HSE06 gives Ge on P's site in zinc-blende InP (space group F-43m) (charge 0, spin 1/2, about C1 symmetry, nucleus: P with 4 In at 2.56 to 2.59 Å, 4.11 Å from the atom with the most spin) (remark: sensitive to the k-mesh; the isotropic part lacks core polarization) a principal ³¹P hyperfine value (smallest in size) of 14.8 MHz, a principal ³¹P hyperfine value (middle in size) of 15.9 MHz and a principal ³¹P hyperfine value (largest in size) of 95.0 MHz.